Calculated properties

## Al-doped, O-deficient tetragonal Hf$_{0.5}$Zr$_{0.5}$O$_{2}$ (P42/nmc) with Al on 6.25% of cation sites and compensating vacancies on 1.56% of O sites, clamped to the polar phase's (111) plane at -3% biaxial strain, in its own lowest orientation, one quasi-random Hf15Zr15Al2O63 cell
LDA results
remark: not checked against measurements; the tetragonal cell is distorted, and is tetragonal only on average
direction-averaged optical permittivity: 5.21

## Y–Ge co-doped polar o-phase ZrO$_{2}$ (Pca2_1) with Y on 6.25% and Ge on 3.12% of cation sites, compensated by vacancies on 1.56% of O sites, stress-free, one quasi-random Zr29Y2GeO63 cell
r²SCAN results
remark: not checked against measurements
direction-averaged optical permittivity: 4.91

## vacancy-compensated Yb-doped Pca2₁ ZrO$_{2}$, Yb on 12.5% of cation sites and vacancies on 3.12% of O sites, stress-free, one quasi-random Zr28Yb4O62 cell
LDA results
remark: not checked against measurements; the polar phase is strongly distorted; the atoms moved further after the cell was relaxed, which leaves some stress
direction-averaged optical permittivity: 5.31

## tetragonal polymorph of Hf$_{0.5}$Zr$_{0.5}$O$_{2}$ (P42/nmc) with titanium replacing 6.25% of the host cations, stress-free, one quasi-random Hf15Zr15Ti2O64 cell
LDA results
remark: not checked against measurements; the cell is held, and may deform if free
direction-averaged optical permittivity: 5.50

## polar orthorhombic (Pca21) Hf0.5Zr0.5O2 with Si on 9.38% of the cation sites, stress-free, one quasi-random Zr15Hf14Si3O64 cell
LDA results
remark: not checked against measurements
direction-averaged optical permittivity: 5.21

## tetragonal (P42/nmc) HfO2 with V on 3.12% of the cation sites and N on 1.56% of the anion sites, stress-free, one quasi-random Hf31VO63N cell
r2SCAN+rVV10 results
remark: not checked against measurements; the tetragonal cell is distorted, and is tetragonal only on average
direction-averaged optical permittivity: 4.82

## monoclinic (P21/c) Hf0.75Zr0.25O2 with Sr on 6.25% of the cation sites and compensating vacancies on 3.12% of the O sites, stress-free, one quasi-random Hf23Zr7Sr2O62 cell
LDA results
remark: not checked against measurements
direction-averaged optical permittivity: 4.95

## tetragonal ZrO$_{2}$ (P42/nmc) whose O sites are 4.69% vacant, uncompensated, stress-free, Zr32O61 cell
r²SCAN results
remark: not checked against measurements
direction-averaged optical permittivity: 5.83

## Y-doped, O-deficient tetragonal ZrO$_{2}$ (P42/nmc) with Y on 6.25% of cation sites and compensating vacancies on 1.56% of O sites, clamped to the polar phase's (111) plane at -1% biaxial strain, in its own lowest orientation, one quasi-random Zr30Y2O63 cell
r2SCAN+rVV10 results
remark: not checked against measurements
direction-averaged optical permittivity: 5.04

## polar orthorhombic (Pca21) Hf0.5Zr0.5O2 with La on 12.5% of the cation sites, Ce on 6.25% of the cation sites and compensating vacancies on 3.12% of the O sites, stress-free, one quasi-random Hf13Zr13La4Ce2O62 cell
r2SCAN+rVV10 results
remark: not checked against measurements; the polar phase is strongly distorted
direction-averaged optical permittivity: 4.95

## Lu-doped, O-deficient tetragonal HfO$_{2}$ (P42/nmc) with Lu on 18.8% of cation sites and compensating vacancies on 4.69% of O sites, stress-free, one quasi-random Hf26Lu6O61 cell
PBEsol results
remark: not checked against measurements; the tetragonal cell is distorted, and is tetragonal only on average; nearer to cubic than to tetragonal
direction-averaged optical permittivity: 4.99

## La-doped, O-deficient tetragonal ZrO$_{2}$ (P42/nmc) with La on 12.5% of cation sites and compensating vacancies on 3.12% of O sites, clamped to the polar phase's (111) plane at 0% biaxial strain, in its own lowest orientation, one quasi-random Zr28La4O62 cell
r²SCAN results
remark: not checked against measurements; the tetragonal cell is distorted, and is tetragonal only on average
direction-averaged optical permittivity: 4.97